Task: estimate the r2SCAN result for Au substituting for Hg (Au<sub>Hg</sub>) (site 2 of 2) in cadmium mercury telluride (CdHgTe<sub>2</sub>) (P3m1) (1 out of 8).
Answer: lattice parameter a 4.612 Å, c 15.17 Å, average distance from the impurity site to the 4 nearest atoms 2.731 Å and relative variation of the volume per atom -1.243 %

Q: What does r2SCAN give for Hf2CBi (P63/mmc)?
A: The calculated band-gap energy is 0.00 eV.

Task: estimate the HSE06 result for a neutral missing O atom (V<sub>O</sub>) (next to 3 Al and 1 Zn) in zinc indium aluminum oxide (Zn<sub>2</sub>InAl<sub>3</sub>O<sub>8</sub>) (R-3m) (28-atom cell, μ<sub>i</sub> = μ<sub>i</sub>(pure element)) (remark: doubtful: it includes the strain energy of another functional's geometry).
Answer: energy of formation 6.17 eV

Q: What does PBEsol+DMFT give for Hf substituting for Ta (Hf<sub>Ta</sub>) in tantalum niobium vanadium nitride (TaNbV<sub>2</sub>N<sub>4</sub>) (P-6m2) (1 out of 4)?
A: The maximum dynamically screened moment of a d shell in the paramagnetic state is 0.132 μB and the instantaneous d-shell moment (maximum over sites) is 1.700 μB.

Q: What does MACE-MPA-0 (machine-learned potential) give for Ni substituting for Cu (Ni<sub>Cu</sub>) in CoCuAl intermetallic (F-43m) (1 out of 16)?
A: The ΔE<sub>sub</sub> is -0.57 eV.

Q: What does r2SCAN give for a neutral missing C atom (V<sub>C</sub>) in Hf<sub>4</sub>GeC<sub>2</sub>Bi (P-6m2) (32-atom cell, μ<sub>i</sub> = μ<sub>i</sub>(pure element))?
A: The energy of formation is 3.42 eV.

Q: What does LDA give for the (10-10) facet of magnesium rhodium silicide (Mg<sub>2</sub>RhSi) (P6<sub>3</sub>/mmc) (slab thickness = 10.8 Å) (remark: doubtful)?
A: The average DOS within approximately ±0.2 eV of the Fermi level is 0.408 states/eV per atom.

Task: estimate the MVS result for the (001) surface of SnS (P4/nmm) (23.0 Å film).
Answer: E<sub>vac</sub> − E<sub>VBM</sub> 4.41 eV
Measurements on SnS (Pnma) find an ionisation energy of 4.71 eV (single crystal, 300 K, XPS).

Task: estimate the SevenNet-0+D3(BJ) (machine-learned potential) result for Cd2HgS3 (Cmc21).
Answer: atomic volume 25.6 A^3/atom

Q: What does HSEsol give for the (1 0 0) facet of NiIn<sub>3</sub> intermetallic (P4<sub>2</sub>/mnm) (slab thickness = 6.8 Å)?
A: The workfunction is 4.19 eV.

Q: What does r2SCAN give for Hf<sub>2</sub>Fe<sub>3</sub>Sn intermetallic (P6<sub>3</sub>/mmc) (remark: doubtful: it includes the strain energy of another functional's geometry)?
A: The ΔE<sub>f</sub> is -0.22 eV atom⁻¹.

Q: What does r2SCAN give for the (1 1 0) facet of Rh<sub>3</sub>CoGa<sub>4</sub> intermetallic (P4/mmm) (slab thickness = 10.5 Å) (remark: doubtful)?
A: The γ<sub>surf</sub> is 1.45 J/m2.

Task: estimate the vdW-DF-cx result for the (111) surface of Ti6In2N (Fm-3m) (19.1 Å film) (remark: doubtful: it includes the strain energy of another functional's geometry).
Answer: γ<sub>surf</sub> 2.08 J/m2

Q: What does SG4 give for Si substituting for C (Si<sub>C</sub>) (site 4 of 4) in tantalum niobium carbide (Ta<sub>7</sub>NbC<sub>8</sub>) (P2/m) (1 out of 16)?
A: The average DOS within approximately ±0.4 eV of the Fermi level is 0.317 states/eV per atom.

Q: What does PBEsol give for a (100) surface slab of VW intermetallic (thickness t ≈ 8 Å)?
A: The average DOS within approximately ±0.2 eV of the Fermi level is 1.207 states/eV per atom, the electron spin polarization in an energy window around E<sub>F</sub> is 17.04 % and the largest single-site spin moment (m<sub>max</sub>) is 1.111 μB.

Q: What does HISS give for the (10-10) surface of MnFeAs (P-62m) (16.1 Å film)?
A: The average DOS within approximately ±0.2 eV of the Fermi level is 0.256 states/eV per atom, the electron spin polarization in an energy window around E<sub>F</sub> is 17.56 % and the largest single-site spin moment (m<sub>max</sub>) is 4.130 μB.